Computed values

Pb2SeS (space group P4/mmm, tetragonal) | LDA | mixing enthalpy with respect to Fm-3m PbSe and Fm-3m PbS: 12.86 meV atom⁻¹